Computed values

crystal, symmetry, method, σ_abs/V for a small spherical nanoparticle in water at λ = 400–700 nm [μm²/μm³], σ_abs/V for a small spherical nanoparticle in water at λ = 700–1350 nm [μm²/μm³]
C2Co2La, #139, DFT-r2SCAN, 18, 6.1